Calculated properties

Pb3SSeTe [P3m1, trigonal] | DFT-PBE | formation energy -0.49 eV per atom
iridium palladium nickel germanide (Ir$_{2}$PdNiGe$_{4}$) [Pm] | DFT (r2SCAN) (remark: doubtful: it includes the strain energy of another functional's geometry) | formation energy -0.36 eV per atom
MgCo$_{6}$Si$_{4}$Ge$_{2}$ [P3m1] | DFT (LDA) (remark: doubtful: it includes the strain energy of another functional's geometry) | formation energy -0.38 eV per atom
Au2P3 [C2/m] | DFT (LDA) (remark: doubtful: it includes the strain energy of another functional's geometry) | formation energy -0.11 eV per atom; vs observed: formation enthalpy = -23.3 kcal/mol, or -0.202 eV/atom (298 K)
Ge2TeSe, sheet | DFT-PBE | formation energy -0.11 eV per atom
ordered Zr$_{0.5}$Ti$_{0.5}$O$_{2}$ [Pmn2$_{1}$] | DFT-PBE (remark: doubtful: it includes the strain energy of another functional's geometry) | formation energy -3.13 eV per atom; vs observed: ZrTiO4 (Pbcn): formation enthalpy = -2024.1 kJ/mol (298 K)
SnGeSi6O16 [C2] | DFT-PBE (remark: doubtful: it includes the strain energy of another functional's geometry) | formation energy -2.34 eV per atom
HfZrTaNb$_{2}$N$_{5}$ [Imm2] | SCAN (remark: doubtful: it includes the strain energy of another functional's geometry) | formation energy -1.41 eV per atom
WCrGe2Si2 [Amm2] | DFT-PBE | formation energy -0.09 eV per atom
niobium selenide (NbSe$_{2}$) [P6$_{3}$/mmc] | DFT (LDA) (remark: doubtful: it includes the strain energy of another functional's geometry) | formation energy -0.90 eV per atom
intermetallic Ni$_{3}$Al$_{4}$ [C2/m] | RPBE (remark: doubtful: it includes the strain energy of another functional's geometry) | formation energy -0.37 eV per atom
Ti$_{2}$MoWGe$_{4}$Si$_{4}$ [C2] | r2SCAN+rVV10 (remark: doubtful: it includes the strain energy of another functional's geometry) | formation energy -0.28 eV per atom